Relaxed structures from a DFT study of a free-standing (100) film of 6 cation layers cut from non-polar orthorhombic (Pbcn) Hf0.5Zr0.5O2; indexed on a 4.9 × 5.7 × 5.2 Å cell, Hf and Zr in alternate planes, at +1.5% biaxial strain, bare

They can include metastable forms, forms that only their symmetry keeps from distorting, and reference structures, such as a clean host or a free molecule. Many lattices were held, and may come from another functional. Learned potentials proposed many of the starting structures, and made any amorphous part.

A film (6 Hf, 24 O and 6 Zr atoms), relaxed in r2SCAN+rVV10:
36
Lattice="5.2869 0 0 0 5.7799 0 0 0 28.8" pbc="T T F"
O 3.051 1.929 6.977
O 2.193 4.832 6.994
Zr 3.349 3.592 8.007
Hf 1.935 0.71 8.06
O 0.222 1.139 9.142
O 5.075 4.013 9.162
O 2.461 2.414 9.379
O 2.827 5.313 9.385
Hf 0.832 2.835 10.492
Zr 4.464 5.715 10.494
O 4.986 1.64 11.639
O 0.32 4.518 11.656
O 2.996 0.103 12.009
O 2.291 3.011 11.998
Zr 3.504 1.842 13.139
Hf 1.784 4.732 13.144
O 2.431 0.625 14.403
O 5.088 2.277 14.403
O 2.84 3.525 14.4
O 0.21 5.176 14.4
Hf 0.857 1.07 15.659
Zr 4.423 3.96 15.665
O 0.35 2.791 16.805
O 4.933 5.698 16.794
O 2.322 1.288 17.147
O 2.941 4.166 17.164
Zr 3.466 0.092 18.309
Hf 1.808 2.972 18.31
O 5.105 0.504 19.414
O 0.178 3.402 19.419
O 2.853 1.795 19.641
O 2.421 4.669 19.662
Hf 0.707 5.105 20.739
Zr 4.579 2.223 20.793
O 0.446 0.983 21.805
O 4.88 3.885 21.823

A film (6 Hf, 24 O and 6 Zr atoms), relaxed in r2SCAN+rVV10:
36
Lattice="5.2869 0 0 0 5.7799 0 0 0 28.8" pbc="T T F"
O 4.881 1.013 6.983
O 0.441 3.89 7
Zr 4.576 5.131 8.013
Hf 0.707 2.233 8.067
O 2.421 1.793 9.141
O 2.85 4.698 9.162
O 0.174 0.533 9.388
O 5.107 3.414 9.394
Hf 1.805 0.093 10.494
Zr 3.467 2.993 10.495
O 2.937 1.287 11.639
O 2.324 4.189 11.656
O 4.935 2.812 12.008
O 0.346 5.684 11.997
Zr 4.421 1.075 13.137
Hf 0.858 3.964 13.143
O 2.838 0.633 14.4
O 0.208 2.291 14.403
O 2.433 3.513 14.397
O 5.09 5.171 14.4
Hf 1.783 1.84 15.656
Zr 3.507 4.729 15.662
O 2.296 0.12 16.802
O 2.993 2.992 16.791
O 0.317 1.615 17.143
O 4.991 4.517 17.159
Zr 4.463 2.812 18.305
Hf 0.836 5.712 18.306
O 2.824 2.395 19.408
O 2.467 5.276 19.413
O 5.079 1.108 19.638
O 0.221 4.014 19.658
Hf 1.936 3.575 20.734
Zr 3.353 0.677 20.787
O 2.2 1.918 21.801
O 3.049 4.795 21.817
